Formula; Space group; Functional; E_form [eV per atom]
Zr2Br6Cl; C2/m; vdW-DF-cx; -1.46
ZrAlSi; I41/amd; r2SCAN; -0.56